Calculated properties

Compound & Space group & Method & Magnetic anisotropy energy density K calculated self-consistently with r²SCAN [MJ/m³] & E$_{MCA}$ per magnetic atom (self-consistent r2SCAN+SOC) [meV] \\
\hline
trigonal MgMn$_{3}$Te$_{6}$ & P$\bar{3}$1c & r2SCAN with spin-orbit coupling, self-consistent & 4.25 & 2.428 \\
Y4Co18NiOs & Imm2 & r2SCAN with spin-orbit coupling, self-consistent & 1.80 & 0.199 \\